{"compound": "TlKC₂O₆", "space_group": "R3̄", "method": "mBJ", "remark": "doubtful", "hole mass (harmonic mean over directions) [m_e]": 3.917}
{"compound": "SnSiSSe₃", "space_group": "P2₁/m", "method": "rev-vdW-DF2", "hole mass (harmonic mean over directions) [m_e]": 0.440}
{"compound": "BeCs₄As₂", "space_group": "R3̄m", "method": "mBEEF", "hole mass (harmonic mean over directions) [m_e]": 1.496}
{"compound": "ZnCa₂S₃", "space_group": "P3̄m1", "method": "PBEsol", "hole mass (harmonic mean over directions) [m_e]": 0.525, "shear modulus (Hill average) [GPa]": 25.54, "Young's modulus (Hill average) [GPa]": 68.45, "elastic constant C11 [GPa]": 105.4, "elastic constant C12 [GPa]": 62.79}
{"compound": "Ca3MgC4N8", "space_group": "R-3m", "method": "LDA", "hole mass (harmonic mean over directions) [m_e]": 0.836}
{"compound": "MgHgZn3Se5", "space_group": "Imm2", "method": "rSCAN", "hole mass (harmonic mean over directions) [m_e]": 0.339}
{"compound": "magnesium tetraboride (MgB₄)", "space_group": "Pnma", "system": "-1.2% isotropic strain within the (100) plane", "method": "PBEsol", "hole mass (harmonic mean over directions) [m_e]": 0.223, "energy relative to the unstrained cell [meV/atom]": 2.946, "mean in-plane stress, positive in tension [GPa]": -4.408}
{"compound": "Tl₃SbBr₆", "space_group": "Fm3̄m", "method": "revTPSS", "hole mass (harmonic mean over directions) [m_e]": 0.102}
{"compound": "NaRbCsAs", "space_group": "P6₃mc", "system": "at a pressure of 4 GPa", "method": "TASK", "remark": "doubtful", "hole mass (harmonic mean over directions) [m_e]": 5.062}
{"compound": "Ga₂CaSr₂P₄", "space_group": "P1", "system": "+1.5% strain along [100], no Poisson relaxation", "method": "PBEsol", "hole mass (harmonic mean over directions) [m_e]": 0.305, "energy relative to the unstrained cell [meV/atom]": 1.192, "uniaxial stress, positive in tension [GPa]": 1.200}
{"compound": "VCr₃MgSe₈", "space_group": "R3m", "method": "PBEsol", "remark": "doubtful", "hole mass (harmonic mean over directions) [m_e]": 0.583}
{"compound": "C₈H₁₀", "space_group": "P2₁/c", "system": "at a pressure of 1 GPa", "method": "HSE06+D3", "remark": "doubtful", "hole mass (harmonic mean over directions) [m_e]": 5.344}
{"compound": "AlIn₂PAs₂", "space_group": "Pm", "method": "LDA", "remark": "doubtful: the gap is so narrow that the bands may be inverted", "hole mass (harmonic mean over directions) [m_e]": 0.061}
{"compound": "AlIn₄P₄Sb", "space_group": "Imm2", "method": "PBEsol", "remark": "doubtful: the gap is so narrow that the bands may be inverted", "hole mass (harmonic mean over directions) [m_e]": 0.104}
{"compound": "BiCa₂I", "space_group": "R3̄m", "system": "lattice fixed to that of Sr₂BiI", "method": "LDA", "hole mass (harmonic mean over directions) [m_e]": 0.361, "shear modulus (Hill average) [GPa]": 10.70, "Young's modulus (Hill average) [GPa]": 26.61, "elastic constant C11 [GPa]": 38.90, "elastic constant C12 [GPa]": 10.57}
{"compound": "KCaHgSb", "space_group": "P-43m", "method": "PBEsol", "hole mass (harmonic mean over directions) [m_e]": 0.338, "shear modulus (Hill average) [GPa]": 19.16, "Young's modulus (Hill average) [GPa]": 46.63, "elastic constant C11 [GPa]": 52.74, "elastic constant C12 [GPa]": 14.79}
{"compound": "C34H16", "space_group": "P21/c", "system": "-2.25% biaxial strain in the (001) plane, other dimensions held", "method": "PBEsol+D3(BJ)", "hole mass (harmonic mean over directions) [m_e]": 2.688}
{"compound": "Hf₃Si₃N₈", "space_group": "C2", "method": "PBEsol", "remark": "doubtful", "hole mass (harmonic mean over directions) [m_e]": 1.330}
{"compound": "PbAgSeF", "space_group": "P4/nmm", "method": "LDA", "hole mass (harmonic mean over directions) [m_e]": 0.508}
{"compound": "CdB2GeO6", "space_group": "R-3", "method": "PBEsol", "remark": "doubtful", "hole mass (harmonic mean over directions) [m_e]": 1.641}
{"compound": "SrTaBr7", "space_group": "P21/m", "method": "r²SCAN", "remark": "doubtful: the cells may differ in a second way, such as a distortion that only some of them made, so their differences needn't come from the stated change", "hole mass (harmonic mean over directions) [m_e]": 5.721}
{"compound": "Cu₂BaGeS₄", "space_group": "I4̄2m", "method": "rSCAN", "hole mass (harmonic mean over directions) [m_e]": 0.906}
{"compound": "BaSeI", "space_group": "Immm", "method": "r²SCAN", "remark": "doubtful", "hole mass (harmonic mean over directions) [m_e]": 2.446}
{"compound": "CsAsH", "space_group": "C2/m", "method": "TASK", "hole mass (harmonic mean over directions) [m_e]": 0.822}